Computed values

| crystal | space group | case | method | substitution energy E_sub [eV] |
|---|---|---|---|---|
| tetragonal In2SnTe | I-42d | cadmium incorporated on the indium sublattice, 1/16 substitution | r2SCAN | 0.51 |